First-principles data

r2SCAN gives Sr₂Ru₂P₂N in C2/m, No. 12 a lightness (L*) of 73, a CIELAB a* of 0.00, a CIELAB b* of 4 and a C* of 4.
r2SCAN predicts that Mg₂Pd₃Hg in Cmmm, No. 65 has a real part ε_1 of the complex permittivity for 633 nm light of -8.7 and an absorptive part ε_2 of the complex permittivity for 633 nm light of 10.
r²SCAN+rVV10 predicts that CsCoNpS₃ in Cmcm, No. 63 has a theoretical bandgap energy of 0.3 eV.
r2SCAN predicts that ScPd₂Sn₂ in Pmmn, No. 59 has an ω_p of 3.85 eV, a square root of the mean-square Fermi velocity of 5.98 ×10⁵ m/s, a λ × ρ_0 of 21.2 ×10⁻¹⁶ Ω m², a minimum unscreened plasma frequency of 2.24 eV, a ħω_p (max) of 4.69 eV and a figure of merit ρλ along the optimal transport axis of 15.3 ×10⁻¹⁶ Ω m².